Simulation summary

* three-step thermal ALD of Ru on Ru(0001) (Ru(EtCp)2 → O2 → CH3OH), doses: 10 Pa for 2 s then 100 Pa for 10 s then 100 Pa for 10 s, with 5 s purges: a mean-field microkinetic model on RPBE//rev-vdW-DF2 (worse than guessing on published processes) (remark: this model missed its lab check; the model has no sink for the precursor's carbon, so any that stays limits growth; no growth of Ru, with solid RuO2 favoured; that may be false, as this functional puts deposition too far uphill) net Ru loading per cycle at T = 100 °C 0.00 atoms/nm², net Ru loading per cycle at T = 200 °C 0.00 atoms/nm², net Ru loading per cycle at T = 300 °C -0.024 atoms/nm²